Computed values

rev-vdW-DF2 predicts that rhombohedral indium scandium aluminum arsenide (In2ScAlAs4) (space group #160) has a hole conductivity effective mass (directional harmonic mean) of 0.272 m_0.
r²SCAN+SOC predicts that Rb2SCl6 (space group Fm-3m) has a hole conductivity effective mass (directional harmonic mean) of 2.188 m_0.
PBEsol predicts that monoclinic GeMg2O6Ti (space group #12) has a hole conductivity effective mass (directional harmonic mean) of 0.975 m_0, a G_Hill of 78.03 GPa, an isotropic Young's modulus in the Voigt–Reuss–Hill (VRH) scheme of 203.7 GPa, an isotropic Poisson ratio (VRH) of 0.305 and a longitudinal wave velocity of the polycrystalline aggregate of 7.714 km s⁻¹.
PBEsol gives monoclinic Br2Cl2CsOV (space group #5) (remark: doubtful) a hole conductivity effective mass (directional harmonic mean) of 2.226 m_0.
PBEsol predicts that orthorhombic Ag4Br3Cl (space group #38) has a hole conductivity effective mass (directional harmonic mean) of 0.483 m_0, a maximum zone-centre vibrational frequency of the computational cell of 190.6 cm^-1 and an enthalpy of mixing ΔH_mix from the P42/mnm end members AgCl and AgBr of 1.547 meV per atom.
PBEsol predicts that tetragonal gold(III) phosphate (AuPO4) (space group #82) (remark: doubtful: two programs disagree under PBEsol) has a hole conductivity effective mass (directional harmonic mean) of 3.163 m_0.
PBEsol gives tetragonal BInN2 (space group #115) a hole conductivity effective mass (directional harmonic mean) of 0.294 m_0, a G_Hill of 114.5 GPa, an isotropic Young's modulus in the Voigt–Reuss–Hill (VRH) scheme of 292.7 GPa, a c11 of 400.0 GPa and a c12 of 73.54 GPa.
PBEsol gives monoclinic HgS4Sb2 (space group #12) (remark: doubtful) a hole conductivity effective mass (directional harmonic mean) of 0.513 m_0.
TM predicts that orthorhombic Mg2Pb2S3Se (space group #25) (remark: doubtful) has a hole conductivity effective mass (directional harmonic mean) of 0.553 m_0.
LDA predicts that Li4NCl (space group R-3m) (+1% biaxial strain in the (0001) plane) (remark: doubtful) has a hole conductivity effective mass (directional harmonic mean) of 0.959 m_0.
r2SCAN gives tetragonal S2Te3Zn5 (space group #119) a hole conductivity effective mass (directional harmonic mean) of 0.296 m_0.
LDA predicts that tetragonal KNa2PS4 (space group #121) has a hole conductivity effective mass (directional harmonic mean) of 1.295 m_0.